- Al$_2$InN$_4$Sc (space group C2/m): TPSSh calculated minimum direct energy gap 2.883 eV